First-principles data

Li6MoO6 (#148) by r2SCAN -> formation enthalpy -2.2 eV atom⁻¹
PbSi2CGe2 (P3m1) by r2SCAN (remark: doubtful: it includes the strain energy of another functional's geometry) -> formation enthalpy 0.3 eV atom⁻¹
A15 Nb3Si (#223) by PBE (remark: doubtful: it includes the strain energy of another functional's geometry) -> formation enthalpy -0.4 eV atom⁻¹
C4GeHf2Si3 (#160) by rev-vdW-DF2 -> formation enthalpy -0.1 eV atom⁻¹
Br5IPbSnTl2 (#47) by MACE-MPA-0 (machine-learned potential) -> formation enthalpy -0.9 eV atom⁻¹
Br2CsHgI (#123) by PBEsol (remark: doubtful: it includes the strain energy of another functional's geometry) -> formation enthalpy -1.1 eV atom⁻¹
Al3AsP2 (#156) by PET-OMat-S (machine-learned potential) -> formation enthalpy -0.6 eV atom⁻¹
BaSrTa2O6 (Fm-3m) by SevenNet-0 (machine-learned potential) -> formation enthalpy -2.9 eV atom⁻¹
TiO2-II (Pbcn) by PBEsol -> formation enthalpy -3.2 eV atom⁻¹; vs experiment: TiO2 (rutile, P42/mnm): formation enthalpy -944.18 kJ/mol (298 K)
CPbSnTa (#156) by PET-OMat-S (machine-learned potential) -> formation enthalpy 0.7 eV atom⁻¹
AgW3 (#10) by RPBE (remark: doubtful: it includes the strain energy of another functional's geometry) -> formation enthalpy 0.5 eV atom⁻¹
Si3SnTi2V2 (#6) by PET-OMat-S (machine-learned potential) -> formation enthalpy -0.4 eV atom⁻¹
Co2HfSi2Ti (#11) by PBEsol (remark: doubtful: it includes the strain energy of another functional's geometry) -> formation enthalpy -0.9 eV atom⁻¹
GaMgO4Sc (#160) by r2SCAN -> formation enthalpy -3.0 eV atom⁻¹
BCo4Y (#191) by MACE-MPA-0 (machine-learned potential) -> formation enthalpy -0.3 eV atom⁻¹
SrIn2Si2 (I4/mmm) by PBE -> formation enthalpy -0.1 eV atom⁻¹